Q: What does r2SCAN+rVV10 give for a surface Si atom (bonded to 3 Si, and to Cl of the adsorbate; 0.4 Å below the adsorbate-free surface's top heavy atom) beside intact adsorbed Si2Cl6 on bare (100)-oriented silicon surface with asymmetric dimers in a primitive (2×2) pattern (surface coverage 0.85 nm⁻²) (remark: at best metastable, as a reacted form is lower)?
A: The shortest bond length Si-Si is 2.35 Å, the longest bond length Si-Si is 2.40 Å and the bond length Si-Cl (to the adsorbate) is 2.24 Å.

Q: What does ωB97M-V//ωB97X-D3(BJ) give for the gas-phase dissociation SiHEt3⁺ → SiHEt2⁺ + C2H5 (remark: not checked against measurements)?
A: The dissociation energy at 0 K is 1.21 eV.

Q: What does B3LYP-D4/C-PCM give for the fifth transition state in the aqueous cleavage of the Si-N bond of Si(NH2)F2-NHSiH3 (a cluster model of silicon nitride) by water (helped by H3PO4) (3 further explicit waters, etchant at 1 mol/L, associative path; at this point: Si-O breaks)?
A: The Si-N distance (bond to the leaving group) is 1.919 Å and the magnitude of the imaginary frequency is 66 cm-1.

Q: What does r2SCAN meta-GGA give for the N$_{\mathrm{i}}$ defect in 4H-SiC (4H polytype, charge 0, Cs symmetry, local vibrational mode: the 2nd highest of 4, mostly of atoms other than the defect's N)?
A: The harmonic wavenumber is 1053 cm-1, the harmonic wavenumber (¹⁵N in place of ¹⁴N at the defect's N) is 1053 cm-1 and the harmonic wavenumber (¹³C in place of ¹²C at a C 1.38 Å from the defect's N) is 1021 cm-1.